Simulation summary

HISS gives O vacancy near the amorphous La$_{2}$O$_{3}$/amorphous SiO$_{2}$ interface (2.4 Å from interface 1 in a-La$_{2}$O$_{3}$, coordinated by 3 La) (remark: one site in one model; a lower structure may be missing; the same calculation in HSE06 missed its lab check) a (+2/+1) charge transition level above the a-La$_{2}$O$_{3}$ VBM of 3.65 eV.